First-principles data

With PBEsol ΔSCF on r²SCAN+rVV10 geometries, we obtain for a surface Al atom (bonded to 5 O; 1.4 Å below the adsorbate-free surface's top heavy atom) beside the adsorbed product of the step O-H* + MoCl5 → O-MoCl4* + HCl on hydroxylated (0001) surface of α-Al2O3 with a bridging OH density of 15.3 nm⁻² (adsorbed at an areal density of 0.73/nm²) (remark: its lab check passed, but had no case like this; the product may have lower forms) a core-level Al 2p3/2 binding-energy shift (relative to the substrate's own line) of 0.35 eV.